Simulation summary

4-atom Rh cluster on bare β-Si3N4(0001), most stable structure located, not reacted with the substrate / GGA-PBEsol (remark: the same calculation in r2SCAN+rVV10 missed its lab check; the surface is metastable, as it has a lower form) / binding energy per atom relative to isolated adatoms (positive = bound): 0.03 eV / excess energy per atom relative to the bulk metal: 0.77 eV / average binding energy per atom of the supported cluster, free-atom reference (positive = bound): 5.91 eV / energy to split into supported clusters of 2 and 2 atoms: -0.40 eV
wurtzite Al0.75Sc0.25N with C on 4.17% of the anion sites and O on 4.17% of the anion sites, stress-free, one quasi-random Al36Sc12C2N44O2 cell / LDA (remark: the same calculation in r2SCAN+rVV10 missed its lab check) / thickness-mode electromechanical coupling coefficient kt²: 21.7 %
GeBr4 adsorbed on hydroxylated α-Al2O3(0001) with 15.3 × 10¹⁴ bridging OH per cm², adsorbed as the whole molecule, 0.73 per square nanometre / r²SCAN+rVV10 / deformation energy of the surface: 0.01 eV / adsorbate distortion energy: 0.01 eV / interaction energy of the deformed adsorbate and surface: -0.56 eV / E_ads,nl (nonlocal dispersion part of the adsorption energy): -0.35 eV / ΔZPE_ads: 0.01 eV / highest-frequency harmonic mode of the adsorbate: 328 cm-1
electron-impact dissociative attachment of ZrF2Cl gas forming ZrFCl and F⁻ / ωB97M-V//ωB97X-D3(BJ) (remark: not checked against measurements) / thermochemical reaction threshold ΔE(0 K): 3.57 eV
the reaction SiH2N(C(CH3)(NCH3))(CH3)* → SiHN(C(CH3)(NCH3))(CH3)* + H* on Co/Si-terminated CoSi(100) / optB88-vdW//rev-vdW-DF2 (remark: not checked against measurements) / reaction energy with each species adsorbed separately: 0.48 eV
interstitial H in amorphous In-Zn oxide (In:Zn = 1:1) / HSE (remark: a learned potential made the glass; not checked against measurements) / inter-site standard deviation of the lowest single-step proton migration barrier between O atoms, charge +1: 0.29 eV
NH3-mediated Hf–O bond hydrolysis in Hf(OH)3–OHf(OH)3 (HfO2 cluster model) in water, hydrolytic pathway, 1 M etchant, 3 added explicit waters / LC-ωPBE-D3(BJ)/SMD//B3LYP-D4 (remark: this method missed its lab check; the metal has fewer neighbors than in many solids, so may react far more easily than its film; the metal may hold too few waters; ωB97M-V's barriers on metals are below measured ones; forms with a further bridge, which can be much lower, were left out) / ΔG‡(25 °C, largest rise from reactants or any earlier minimum): 58.8 kJ mol⁻¹ / lg(k/s⁻¹) per bond from Eyring theory at 25 °C and c(etchant) = 1 mol/L: 2.5
a-InGaZnO (In:Ga:Zn = 3:1:2), O atom (bonded to 1 In and 2 Ga; 2.45 Å from the defect) at interstitial H (charge -1; as H on metal; nearest metals Zn at 1.8 Å, In at 1.8 Å, Ga at 2.3 Å, Zn at 2.6 Å and In at 3.5 Å) / LAK on r²SCAN geometries (remark: such values missed their lab check; a learned potential made the glass; usually not the lowest form at this charge) / nuclear quadrupole coupling constant C_Q of ¹⁷O: 5.10 MHz
Ru(cymene)(chd) adsorbed on Ru(0001) precovered with 3.8 NH per nm², 1.59 nm² cell, chd: 1,3-cyclohexadiene, cymene: p-cymene / r²SCAN+rVV10//rev-vdW-DF2 (remark: the same calculation in rev-vdW-DF2 missed its lab check on clean surfaces) / E_ads (negative if bound): -1.33 eV
gas-phase reaction e + YI → Y⁺ + I + 2e / ωB97M-V//ωB97X-D3(BJ) (remark: not checked against measurements; includes a large, rough spin-orbit shift; a ground state's spin is unsure; spin-contaminated) / thermochemical reaction threshold ΔE(0 K): 9.72 eV
oxygen interstitial (O_i) in a-In-Ga-Zn-O with In:Ga:Zn = 1:3:6, peroxide dumbbell when relaxed at charge 0, O–Ga 1.92 Å and O–Zn 2.23 Å at one end, O–Ga 1.92/1.94 Å at the other / HISS (remark: a learned potential made the glass; not checked against measurements, and a related check on crystals missed; one site in one model) / (0/-2) transition level below the conduction band: 1.63 eV / (0/-2) transition level above the valence band: 2.01 eV
TiN(100) (clean surface), C atom (in C4F6; bonded to F and 2 C; one of 2 alike) of reacted octafluorocyclobutane (split into C4F6 (on Ti) and 2 × F (on Ti)), surface coverage 0.86 nm⁻² / RPBE ΔSCF on r²SCAN+rVV10 geometries (remark: its lab check passed, but had no case like this; other products may be lower; a charge-transfer final state, so the main line may lie higher) / E_B(C 1s) (E_F = 0, calibrated to one experimental line): 287.67 eV